{"compound": "near-interface O vacancy with 2 N substituted for 2 O beside it, for amorphous HfO2 on amorphous In2O3", "system": "at a depth of 1.3 Å in amorphous In2O3 from interface 1", "method": "TASK", "remark": "one site in one model; the glass itself may hold the carrier; the same calculation in HSE06 missed its lab check", "Fermi level above the amorphous In2O3 VBM at which charge states +2 and 0 have equal formation energy [eV]": 1.57}